DFT results

With HSE06 on r²SCAN geometries, we obtain for an O atom (bonded to 3 Ga; 3.69 Å from the defect) at an O vacancy (charge 0; the missing O was bonded to 2 Ga and 1 Zn; nearest metals Ga at 1.5 Å, Ga at 1.6 Å, Zn at 2.7 Å, Ga at 3.0 Å and Ga at 3.5 Å) in amorphous oxide with a metal composition of In:Ga:Zn = 1:4:1 (remark: such values missed their lab check; a learned potential made the glass) a ¹⁷O quadrupole coupling constant (C_Q) of 5.64 MHz.
Calculations on an O atom (bonded to 3 In and 1 Ga at 1.98 to 2.24 Å) in In-Ga-O in the amorphous phase (In:Ga at. ratio 1:2) (defect-free, quenched sample 6) with r²SCAN with semicore states (remark: such values missed their lab check; a learned potential made the glass) yield a ¹⁷O quadrupole coupling constant (C_Q) of 3.51 MHz.
Calculations on an O atom (bonded to 3 Ga at 1.84 to 1.92 Å) in Ga-Zn-O in the amorphous phase (Ga:Zn at. ratio 5:1) (defect-free, quenched sample 6) with LAK on r²SCAN geometries (remark: such values missed their lab check; a learned potential made the glass) yield a ¹⁷O quadrupole coupling constant (C_Q) of 6.34 MHz.
With HSE06 on r²SCAN geometries, we obtain for an O atom (bonded to 3 In; 2.70 Å from the defect) at an O vacancy holding two H (charge 0; as two H on metals; the missing O was bonded to 3 In; nearest metals In at 1.8 Å, In at 2.2 Å, In at 2.3 Å, In at 3.1 Å and In at 3.3 Å) in In-Zn-O in the amorphous phase (In:Zn at. ratio 5:1) (remark: such values missed their lab check; a learned potential made the glass; includes a lasting rearrangement of the glass) a ¹⁷O quadrupole coupling constant (C_Q) of 5.19 MHz.
With r²SCAN, we obtain for an O atom (bonded to 2 In and 1 Ga; 3.70 Å from the defect) at an O vacancy holding one H (charge -1; as H on metal; the missing O was bonded to 4 In; nearest metals In at 2.1 Å, In at 2.2 Å, In at 2.3 Å, In at 2.4 Å and Ga at 2.7 Å) in In-Ga-O in the amorphous phase (In:Ga at. ratio 2:1) (remark: such values missed their lab check; a learned potential made the glass; it may ionize in a larger cell; metals trap two of the electrons, and in HSE06 such forms are almost never as stable as charge +1) a ¹⁷O quadrupole coupling constant (C_Q) of 5.15 MHz and an electric field gradient asymmetry parameter of 0.22.
With LAK on r²SCAN geometries, we obtain for an O atom (bonded to 2 In and 2 Ga at 1.89 to 2.42 Å) in amorphous oxide with a metal composition of In:Ga:Zn = 2:3:1 (defect-free, quenched sample 3) (remark: such values missed their lab check; a learned potential made the glass) a ¹⁷O quadrupole coupling constant (C_Q) of 1.96 MHz.
With HSE06 on r²SCAN geometries, we obtain for an O atom (bonded to 3 In and 1 Ga; 3.12 Å from the defect) at interstitial H (charge -1; as H on metal; nearest metals In at 1.8 Å, In at 2.2 Å, Ga at 3.0 Å, Zn at 3.6 Å and In at 3.7 Å) in amorphous oxide with a metal composition of In:Ga:Zn = 3:2:1 (remark: such values missed their lab check; a learned potential made the glass; usually not the lowest form at this charge; includes a lasting rearrangement of the glass) a ¹⁷O quadrupole coupling constant (C_Q) of -2.99 MHz.
With LAK on r²SCAN geometries, we obtain for an O atom (bonded to 3 In; to 2 In and 1 Zn without the defect; 2.02 Å from the defect) at interstitial H (charge +1; as a hydroxyl; nearest metals In at 2.6 Å, Zn at 2.6 Å, In at 2.7 Å, In at 2.7 Å and In at 3.0 Å) in In-Zn-O in the amorphous phase (In:Zn at. ratio 2:1) (remark: such values missed their lab check; a learned potential made the glass; includes a lasting rearrangement of the glass) a ¹⁷O quadrupole coupling constant (C_Q) of 3.23 MHz.
With LAK on r²SCAN geometries, we obtain for an O atom (bonded to 1 Ga and 2 Zn at 1.82 to 1.92 Å) in amorphous Ga-Zn oxide (Ga:Zn = 1:1) (defect-free, quenched sample 5) (remark: such values missed their lab check; a learned potential made the glass) a ¹⁷O quadrupole coupling constant (C_Q) of 4.89 MHz.
With LAK on r²SCAN geometries, we obtain for an O atom (bonded to 4 Zn at 1.96 to 2.03 Å) (the higher in coupling of 2 such) in Ga-Zn-O in the amorphous phase (Ga:Zn at. ratio 1:5) (defect-free, quenched sample 3) (remark: such values missed their lab check; a learned potential made the glass) a ¹⁷O quadrupole coupling constant (C_Q) of 2.59 MHz.